DFT results

| Compound | Space group | Theory | Result |
|---|---|---|---|
| Cu3NaNb4O12 | Im-3 | DFT-r2SCAN | magnetic moment per atom 0.0 μB/atom |
| Ag4Ga4Mg | R3c | DFT-PBE | volume 18 Å³ per atom |